DFT results

Within r²SCAN+rVV10//rev-vdW-DF2, an adlayer of dmap on Al-terminated θ-CuAl2(001) (1.83 nm² cell, dmap: 1-dimethylamino-2-propoxide) (remark: not checked against measurements; the surface itself rearranges; at best metastable in rev-vdW-DF2; may be far too high, as forms that rebuild the surface were set aside) is found to have a mean energy of formation per adspecies at a surface density of 5.5 nm⁻², relative to CH4, H2O, NH3 and H2 gases of 4.75 eV.